Computed values

The etch step (*Ge)GeH2Cl + H2O(g) → *GeH + GeH2Cl(OH)(g) (H2O breaking the last Ge-Ge back bond) on slab of Ge(111) whose top-layer atoms are each capped with one H (1.25 nm² supercell) was studied in transition-state theory on HSE06-D3(BJ)//r²SCAN+rVV10 (remark: r2SCAN+rVV10 missed its lab check on barriers), where its log10 of the rate of crossing the barrier in s⁻¹ (from the gas at 1 Torr, per free site, 25 °C) equals -23.5, its log10 of the rate of crossing the barrier in s⁻¹ (from the gas at 1 Torr, per free site, 250 °C) equals -12.6, its log10 of the rate of crossing the barrier in s⁻¹ (from the gas at 1 Torr, per free site, 600 °C) equals -6.7, its log10 of the rate constant of crossing the barrier in s⁻¹ (from the adsorbed state, 25 °C) equals -17.5 and its log10 of the rate constant of crossing the barrier in s⁻¹ (from the adsorbed state, 250 °C) equals -5.5.
The reaction O-AlMeCl* + H2O2 → O-AlCl(OMe)* + H2O (oxidant's insertion; following O-H* + AlMe2Cl → O-AlMeCl* + CH4; the grafted Al is bonded to one O and two OH of the surface) on (0001) surface of α-Al2O3, hydroxylated with 15.3 bridging OH per nm² (1.37 nm² surface cell) was studied in transition-state theory on HSE06-D3(BJ)//r²SCAN+rVV10 (remark: not checked against measurements; a structure isn't fully relaxed), where its log10 of the rate of crossing the barrier in s⁻¹ (from the gas at 1 Torr, per free site, 100 °C) equals -3.3, its log10 of the rate of crossing the barrier in s⁻¹ (from the gas at 1 Torr, per free site, 200 °C) equals -2.5, its log10 of the rate of crossing the barrier in s⁻¹ (from the gas at 1 Torr, per free site, 300 °C) equals -2.0, its log10 of the rate of crossing the barrier in s⁻¹ (from the gas at 1 Torr, per free site, 400 °C) equals -1.5, its log10 of the rate constant of crossing the barrier in s⁻¹ (from the adsorbed state, 100 °C) equals 0.3 and its log10 of the rate constant of crossing the barrier in s⁻¹ (from the adsorbed state, 200 °C) equals 2.9.
Within transition-state theory on HSE06-D3(BJ)//r²SCAN+rVV10, the etch step (*O)SiCl3 + HCl(g) → *OH + SiCl4(g) (HCl breaking the last Si-O back bond; once the site has reacted with 1 HCl) on α-quartz SiO2(0001) surface with 9.7 geminal OH groups per nm² (1.44 nm² supercell) (remark: r2SCAN+rVV10 missed its lab check on barriers; a higher saddle may lie on the way) is found to have a log10 of the rate of crossing the barrier in s⁻¹ (from the gas at 1 Torr, per free site, 25 °C) of -30.2, a log10 of the rate of crossing the barrier in s⁻¹ (from the gas at 1 Torr, per free site, 250 °C) of -16.4, a log10 of the rate of crossing the barrier in s⁻¹ (from the gas at 1 Torr, per free site, 600 °C) of -8.9, a log10 of the rate constant of crossing the barrier in s⁻¹ (from the adsorbed state, 25 °C) of -25.8, a log10 of the rate constant of crossing the barrier in s⁻¹ (from the adsorbed state, 250 °C) of -9.8 and a log10 of the rate constant of crossing the barrier in s⁻¹ (from the adsorbed state, 600 °C) of -1.3.
The reaction H(g) + SiH2Cl* → SiH2* + HCl(g) (abstraction by a radical) at a surface C atom on otherwise H-passivated C(110) diamond surface (neighbouring C capped by H, 1.07 nm² simulation cell) was studied in transition-state theory on ωB97M-V//r²SCAN+rVV10 with a CCSD(T) cluster correction (remark: r2SCAN+rVV10 missed its lab check on barriers), where its log10 of the rate of crossing the barrier in s⁻¹ (from the gas at 1 Torr, per free site, 700 °C) equals 2.1, its log10 of the rate of crossing the barrier in s⁻¹ (from the gas at 1 Torr, per free site, 900 °C) equals 2.7 and its log10 of the rate of crossing the barrier in s⁻¹ (from the gas at 1 Torr, per free site, 1100 °C) equals 3.1.
Within transition-state theory on HSE06-D3(BJ)//r²SCAN+rVV10, the reaction Si-H* + TaF5 → Si-TaF4* + HF (ligand exchange on a hydrogen-ended surface) on Si(100)-(2×1), with one H on each dimer atom (1.18 nm² cell) (remark: not checked against measurements) is found to have a log10 of the rate of crossing the barrier in s⁻¹ (from the gas at 1 Torr, per free site, 100 °C) of -12.8, a log10 of the rate of crossing the barrier in s⁻¹ (from the gas at 1 Torr, per free site, 200 °C) of -9.8, a log10 of the rate of crossing the barrier in s⁻¹ (from the gas at 1 Torr, per free site, 300 °C) of -7.8, a log10 of the rate of crossing the barrier in s⁻¹ (from the gas at 1 Torr, per free site, 400 °C) of -6.3, a log10 of the rate constant of crossing the barrier in s⁻¹ (from the adsorbed state, 100 °C) of -9.0 and a log10 of the rate constant of crossing the barrier in s⁻¹ (from the adsorbed state, 200 °C) of -4.3.
Within transition-state theory on HSE06-D3(BJ)//r²SCAN+rVV10 with a ωB97M-V cluster correction, the etch step (*Ge)(*Si)(*SiH)Ge(OH) + H2O(g) → (*Ge)(*SiH)Ge(OH)2 + *SiH (H2O breaking the Ge-Si back bond) on (2×1) Si0.5Ge0.5(100) with one hydrogen atom chemisorbed on each atom of the surface dimers (bond cleavage at the Ge initially bound to O (1.81 Å), Si (2.40 Å), Si (2.48 Å) and Ge (2.45 Å), the broken bond being 2.40 Å long, 1.22 nm² cell) (remark: r2SCAN+rVV10 missed its lab check on barriers; one random arrangement of the alloy) is found to have a log10 of the rate of crossing the barrier in s⁻¹ (from the gas at 1 Torr, per free site, 25 °C) of -22.5, a log10 of the rate of crossing the barrier in s⁻¹ (from the gas at 1 Torr, per free site, 250 °C) of -12.1, a log10 of the rate of crossing the barrier in s⁻¹ (from the gas at 1 Torr, per free site, 600 °C) of -6.4, a log10 of the rate constant of crossing the barrier in s⁻¹ (from the adsorbed state, 25 °C) of -19.9, a log10 of the rate constant of crossing the barrier in s⁻¹ (from the adsorbed state, 250 °C) of -6.6 and a log10 of the rate constant of crossing the barrier in s⁻¹ (from the adsorbed state, 600 °C) of 0.5.
The reaction In(CH3)3(g) + NH2* → NH(In(CH3)2)* + CH4(g) (exchange with a surface group; the two bonds swap partners) at a surface Al atom on AlN(0001) surface with spectator H adatoms away from the reaction site (3/4 ML H, with an H-terminated Al neighbour, 1.00 nm² supercell) was studied in transition-state theory on rev-vdW-DF2//r²SCAN+rVV10 (remark: not checked against measurements; a lower path may exist; other bonds change too; the surface rearranged as it relaxed), where its log10 of the rate of crossing the barrier in s⁻¹ (from the gas at 1 Torr, per free site, 1100 °C) equals -0.6, its log10 of the rate of crossing the barrier in s⁻¹ (from the gas at 1 Torr, per free site, 1350 °C) equals -0.3 and its log10 of the rate of crossing the barrier in s⁻¹ (from the gas at 1 Torr, per free site, 1600 °C) equals -0.1.
Within transition-state theory on r²SCAN+rVV10, the ligand transfer F* + SiBr4 → Br* + SiFBr3, which hands Br to a top Zn atom (originally bonded to 5 F) on ZnF2(110) (1.65 nm² cell) (remark: this method missed its lab check on barriers) is found to have a log10 of the rate of crossing the barrier in s⁻¹ (from the gas at 1 Torr, per free site, 150 °C) of 2.4, a log10 of the rate of crossing the barrier in s⁻¹ (from the gas at 1 Torr, per free site, 250 °C) of 2.0, a log10 of the rate of crossing the barrier in s⁻¹ (from the gas at 1 Torr, per free site, 350 °C) of 1.8, a log10 of the rate constant of crossing the barrier in s⁻¹ (from the adsorbed state, 150 °C) of 4.0, a log10 of the rate constant of crossing the barrier in s⁻¹ (from the adsorbed state, 250 °C) of 5.6 and a log10 of the rate constant of crossing the barrier in s⁻¹ (from the adsorbed state, 350 °C) of 6.7.